Computed values

crystal & symmetry & method & result \\
\hline
tetragonal hafnium palladium germanide (HfPd$_7$Ge$_2$) & I4/mmm, tetragonal & r²SCAN & compression modulus 169 GPa \\
hexagonal Sc-Ru-Pd compound Sc$_{10}$RuPd$_3$ & P6$_3$/mmc, hexagonal & r²SCAN & 3d-projected electron count per Sc site in the occupied bands 1.8; DOS-weighted average of E − E$_F$ over occupied Sc 3d states -1.31 eV; 4d-projected electron count per Ru site in the occupied bands 7.7; DOS-weighted average of E − E$_F$ over occupied Ru 4d states -2.56 eV; 4d-projected electron count per Pd site in the occupied bands 9.3; DOS-weighted average of E − E$_F$ over occupied Pd 4d states -3.37 eV \\
rhombohedral potassium plutonium oxide (K$_8$PuO$_6$) & R$\bar{3}$, rhombohedral & r2SCAN+rVV10 & formation energy -1.7 eV/atom \\
orthorhombic strontium cobalt oxide (Sr$_8$Co$_8$O$_{23}$) & Fmm2, orthorhombic & r2SCAN+U & Bader volume averaged over Sr sites 15.1 Å^3; Bader volume averaged over Co sites 7.4 Å^3; Bader volume averaged over O sites 12.0 Å^3 \\